GGA-PBEsol gives Sc$_{3}$Ni$_{2}$Zn (space group P4/mmm) ((100)-plane biaxial strain: +1.2%) a cell volume per atom of 16.3 Å³ per atom. LDA (VWN) predicts that Ni$_{5}$Al$_{3}$ (space group Cmmm) ((100)-plane biaxial strain: +1%) has a mean density of states in a window of roughly ±0.2 eV centred on E$_{F}$ of 0.508 states/eV per atom. r²SCAN gives AgCuCdSnTe$_{4}$ (space group I$\bar{4}$) a lowest optical phonon frequency at Γ (imaginary shown as negative) of 34.24 1/cm. HSE gives MoVSe4 (space group P-6m2) a largest local spin magnetic moment μ$_{spin}$ of 1.252 Bohr magnetons.